α-SrBr2: calculated and measured properties

### Formation energy
| source | value | notes |
|---|---|---|
| DFT-r2SCAN | -2.423 eV/atom | calculated |
| r²SCAN+rVV10 | -2.424 eV/atom | calculated |
| lab | -717.6 kJ/mol, or -2.479 eV/atom | formation enthalpy, 298 K |